crystal, system, theory, remark, Hf 4f7/2 BE shift from the substrate signal [eV], "Hf 4f7/2 core-level shift excluding final-state screening, relative to the same line of the substrate [eV]", ΔBE_final(Hf 4f7/2) vs. substrate peak [eV]
"hydroxylated monoclinic HfO2(-111), with 2.3 terminal OH and 2.3 bridging OH per nm²", "surface Hf atom (bonded to 6 O, and to O of the adsorbate; 1.9 Å below the adsorbate-free surface's top heavy atom) beside the adsorbed product of the step O-Hf(C5H5)(NMe2)2* + O3 → O-Hf(C5H5)(NMe2)(NMeCH2-OOOH)* (earlier: HfCp(NMe2)3 binds at O-H and loses NMe2 as HNMe2), coverage 0.76 per nm²", r2SCAN ΔSCF on r2SCAN+rVV10 geometries, "its lab check passed, but had no case like this; the product may have lower forms; less sure for a transition metal in a compound", 0.08, 0.04, 0.04